First-principles data

gas-phase elimination of an atomic hydrogen anion from CHFI2⁻ to leave CFI2 was studied in ωB97M-V//ωB97X-D3(BJ) (remark: not checked against measurements), where its energy of dissociation at 0 K equals 4.48 eV.
Within HISS, interstitial carbon near the 4H-SiC(11-20)/SiO2 interface (0.9 Å into the amorphous SiO2 from interface 1, bonded to 1 C + 1 O at charge +2, bonded to 1 O at charge -2) (remark: one site in one model; shallow levels aren't counted; includes a wider rearrangement of the stack; the defect moves or rebonds away from this site; its depth differs with its charge) is found to have a trap charge state in equilibrium with EF at Ev of 4H-SiC of 2 e and a stable charge q for a Fermi energy at the 4H-SiC conduction-band edge of -2 e.
the cleavage of the W–O bond by aqueous F⁻ in the WO2(OH)-OWO2OH cluster model of WO3 (plus 3 explicit H2O, etchant conc. 1 M, route beginning with attachment of the incoming group to the metal) was studied in LC-ωPBE-D3(BJ)/SMD//B3LYP-D4 (remark: this method missed its lab check; the change with temperature is unreliable; the metal has fewer neighbors than in many solids, so may react far more easily than its film; the metal may hold too few waters; ωB97M-V's barriers on metals are below measured ones; forms with a further bridge, which can be much lower, were left out), where its lg(k/s⁻¹) per bond from Eyring theory at 80 °C and c(etchant) = 1 mol/L equals 7.1.
Within r2SCAN, a Be(Hf) center in monoclinic HfO2 in P21/c, no. 14 (charge state -2) (remark: such values missed their lab check) is found to have an initial-state ΔBE(O 1s) vs. defect-free crystal (single atom at r = 1.7 Å from defect center) of -0.57 eV, an O 1s binding-energy shift from the defect-free crystal in the initial-state approximation (average of 2 atoms 1.8 Å from the defect center) of -0.48 eV, an initial-state ΔBE(O 1s) vs. defect-free crystal (single atom at r = 2.6 Å from defect center) of -1.09 eV, an initial-state O 1s core-level shift (CLS, binding-energy scale) from the perfect lattice for one atom in the shell 2.7 Å from the defect center, ranked 3rd of the shell's 3 site classes by decreasing value of -1.11 eV, an initial-state O 1s core-level binding energy shift relative to the pristine crystal for an atom 2.7 Å from the defect center (2nd highest value among 3 inequivalent site types at that distance) of -1.04 eV and an initial-state ΔEB(O 1s), defective minus perfect crystal, for a single atom 2.7 Å from the defect centre (highest signed value of 3 site types there) of -0.96 eV.
the reaction Si3H8* + F* → SiH3SiH2SiH2* + HF* on Si-terminated tetragonal WSi2(112) was studied in harmonic transition-state theory on r2SCAN+rVV10//rev-vdW-DF2 (remark: the same calculation in rev-vdW-DF2 missed its lab check on barriers), where its log10 k_fwd (s⁻¹ per site, unit coverages) at 200 °C equals -9.0, its log10 k_fwd (s⁻¹ per site, unit coverages) at 300 °C equals -5.4, its log10 k_fwd (s⁻¹ per site, unit coverages) at 400 °C equals -2.8 and its log10 of the backward rate constant in site⁻¹ s⁻¹ at 300 °C and unit coverages equals 2.0.
Within LAK on r2SCAN geometries, a Zn atom (bonded to 5 O; 2.81 Å from the defect) at an O vacancy holding one H (charge -1; as H on metal; the missing O was bonded to 3 In and 1 Zn; nearest metals Zn at 1.7 Å, In at 2.0 Å, In at 2.3 Å, In at 2.3 Å and Zn at 3.0 Å) in amorphous InGaZnO4 (remark: such values missed their lab check; a learned potential made the glass; it may ionize in a larger cell; metals trap two of the electrons, and in HSE06 such forms are almost never as stable as charge +1) is found to have a ⁶⁷Zn quadrupole coupling C_Q (eQV_zz/h) of 25.6 MHz.
Y6Pt13Ga4 in Im-3m (r2SCAN structure) was studied in HSE06, where its ρ₀λ figure of merit in the constant-mean-free-path approximation equals 31.5 ×10⁻¹⁶ Ω m².
Within PBEsol, gold cluster containing 2 atoms, supported on molybdenum(110) (adsorbed without reacting with the surface) (remark: the same calculation in r2SCAN+rVV10 missed its lab check; the heaped form may be barely stable, or a saddle) is found to have an energy of the heaped or upright form less the flat-lying form of 2.09 eV.